Computed values

We ran harmonic transition-state theory on rev-vdW-DF2 on *Ru(OH) → *Ru + *OH on Ru(10-15) (remark: this method missed its lab check on barriers) and found that its log10 of the forward rate coefficient in s⁻¹ at 200 °C is 7.4, its log10 of the forward rate coefficient in s⁻¹ at 300 °C is 8.4, its log10 of the forward rate coefficient in s⁻¹ at 400 °C is 9.2 and its log10 of the reverse reaction rate per site in s⁻¹ at unit coverages and 300 °C is 7.5. When the conversion of surface-bound Zn(C2H5)2 and MoO2F2 into surface-bound Zn(C2H5)2F and MoO2F on Mo(110) is calculated with harmonic transition-state theory on rev-vdW-DF2 (remark: this method missed its lab check on barriers; a lower path, on which other bonds change too, may exist; only an estimate, as no saddle converged), the log10 of the forward rate constant in s⁻¹ at 200 °C, per site at unit coverages is 6.8, the log10 of the forward rate constant in s⁻¹ at 300 °C, per site at unit coverages is 8.0 and the log10 of the forward rate constant in s⁻¹ at 400 °C, per site at unit coverages is 8.9.